DFT results

[ωB97M-V//r²SCAN+rVV10] amorphous SiO2 with 4.1 OH/nm², reaction O-H* + HfCp(OMe)3 → O-Hf(C5H5)(OMe)2* + MeOH (HfCp(OMe)3 = (cyclopentadienyl)trimethoxohafnium) at a full inhibitor layer of (dimethylamino)trimethylsilane (bound by SiMe3(NMe2) + H* → SiC3H9* + C2H7N; 2.8 per nm²), supercell area of 1.45 nm² (remark: not checked against measurements; one patch of a glass that a learned potential made; the slab has a lower form): ETS − E(separated reactants) = 0.42 eV, activation barrier relative to the adsorbed state = 1.26 eV, transition-state energy difference between the inhibited and uninhibited surfaces (inhibited − uninhibited, each at its best site) = 1.49 eV, reaction energy to the adsorbed products, relative to the separated reactants = 0.21 eV, net reaction energy with reactants and products at infinite separation = 0.53 eV